r²SCAN predicts that Gd<sub>6</sub>TeO<sub>12</sub> in R-3, no. 148 has a wavenumber of the lowest-lying optical phonon at the Brillouin zone centre (negative if imaginary) of 88.52 cm^-1.

HSE gives Zn5STe4 in R3m (+3.38% shear strain between [11-20] and [0001]) a wavenumber of the lowest-lying optical phonon at the Brillouin zone centre (negative if imaginary) of 31.08 cm^-1.